LAK ΔSCF on r2SCAN geometries gives the mean line of the regular Ti atoms inside the electrode in a stack of metal-insulator-metal stack (amorphous ZrO2, TiN(001) electrodes) (remark: one small model of the interface; the stack has a lower, rebuilt form) a core-level Ti 2p3/2 binding energy (from the Fermi level, calibrated to one measured line) of 454.99 eV.
r2SCAN ΔSCF on r2SCAN+rVV10 geometries gives a surface Ti atom (bonded to 8 Si, and to F of the adsorbate; 0.1 Å above the adsorbate-free surface's top heavy atom; one of 3 alike) beside reacted SF6 (split into F3S (on Si) and 3 × F (on Ti)) on clean (001) face of TiSi2 in the C54 structure (areal coverage of 0.64 per square nanometer) (remark: its lab check passed, but had no case like this; the thin slab distorts; the surface is metastable, as it has a lower form; its calibration, in a metal, may not carry over; other products may be lower) a core-level Ti 2p3/2 binding energy (from the Fermi level, calibrated to one measured line) of 454.47 eV.
r2SCAN ΔSCF on r2SCAN+rVV10 geometries gives a surface Ti atom (bonded to 5 N, and to N of the adsorbate; level with the adsorbate-free surface's top heavy atom; one of 3 alike) beside intact adsorbed ZrCp(NMe2)3 on bare TiN(100) (coverage 0.86 per nm²) (remark: its lab check passed, but had no case like this; its calibration, in a metal, may not carry over) a core-level Ti 2p3/2 binding energy (from the Fermi level, calibrated to one measured line) of 454.93 eV.
HSE06 ΔSCF on r2SCAN+rVV10 geometries predicts that a surface Ti atom (bonded to 6 O; 1.9 Å below the surface's top heavy atom; one of 8 alike) of bare tetragonal SrTiO3(001), SrO-ended (remark: its lab check passed, but had no case like this; the real surface's full reconstruction is left out; its calibration, in a metal, may not carry over; less sure for a transition metal in a compound) has a core-level Ti 2p3/2 binding energy (from the vacuum level, calibrated to one measured line) of 459.83 eV.
HSE06 ΔSCF on r2SCAN+rVV10 geometries gives a Ti atom (bonded to 4 Cl, and to O of the surface) of intact adsorbed TiCl4 on MgO(111) after surface hydroxylation, with 13.1 OH/nm² in bridging positions (areal coverage of 1.09 per square nanometer) (remark: its lab check passed, but had no case like this; its calibration, in a metal, may not carry over; a bond of the surface opens; less sure, as electrons probably drifted into a level that the hole pulls down; less sure for a transition metal in a compound) a core-level Ti 2p3/2 binding energy (from the vacuum level of the adsorbate-free surface, calibrated to one measured line) of 460.42 eV.
PBEsol ΔSCF on r2SCAN geometries predicts that a Ti atom (bonded to 5 N at 2.01 to 2.15 Å; 3.0 Å from the defect's centre; in the electrode's outer plane) at C on O's site (2.7 Å into the amorphous SiO2 from the electrode's outer plane) in a stack of amorphous SiO2 between TiN(001) electrodes with 1.7 more O per nm² (remark: atoms' shifts narrowly missed their lab check; one small model of the interface; atoms move off their sites) has a core-level Ti 2p3/2 binding energy (from the Fermi level, calibrated to one measured line) of 455.61 eV, a core-level Ti 2p binding-energy shift (relative to the mean line inside the electrode without the defect) of 0.07 eV, an initial-state part of the Ti 2p shift (relative to the mean line inside the electrode without the defect) of 0.11 eV and a final-state (screening) part of the Ti 2p shift (relative to the mean line inside the electrode without the defect) of -0.04 eV.
PBEsol ΔSCF on r2SCAN+rVV10 geometries gives a surface Ti atom (bonded to 5 O, and to N of the adsorbate; 1.5 Å below the adsorbate-free surface's top heavy atom) beside intact adsorbed SiMe3(NMe2) on hydroxylated anatase TiO2(001) at a terminal OH coverage of 4.7 nm⁻² (areal coverage of 0.78 per square nanometer) (remark: its lab check passed, but had no case like this; the real surface's full reconstruction is left out; its calibration, in a metal, may not carry over; at best metastable, as a reacted form is lower; less sure for a transition metal in a compound) a core-level Ti 2p3/2 binding energy (from the vacuum level of the adsorbate-free surface, calibrated to one measured line) of 462.88 eV.
r2SCAN ΔSCF on r2SCAN+rVV10 geometries predicts that a Ti atom (in C3H11HfO6Ti; bonded to 4 O) of the adsorbed product of the step Hf-O-H* + Ti(OMe)4 → Hf-O-Ti(OMe)3* + MeOH (earlier: HfCl4 binds at O-H and loses Cl as HCl, then H2O replaces the grafted group's Cl with OH, releasing HCl (three times)) on OH-terminated α-cristobalite SiO2(101) bearing 4.9 single Si–OH groups per square nanometer (areal coverage of 0.61 per square nanometer) (remark: its lab check passed, but had no case like this; its calibration, in a metal, may not carry over; the product may have lower forms; less sure for a transition metal in a compound) has a core-level Ti 2p3/2 binding energy (from the vacuum level of the adsorbate-free surface, calibrated to one measured line) of 463.37 eV.